[r²SCAN+rVV10] Ag₂BiCl₆Rb [R3]: effective mass of holes in the a–b plane = 1.8 m0, c-axis hole effective mass = 1.2 m0
[r2SCAN] Cr₅HfP₃ [P2₁/m]: elastic stiffness constant C11 = 216 GPa, elastic stiffness constant C12 = 53.7 GPa, elastic stiffness constant C13 = 54.4 GPa, elastic stiffness constant C22 = 219 GPa, elastic stiffness constant C23 = 87.0 GPa, elastic stiffness constant C33 = 271 GPa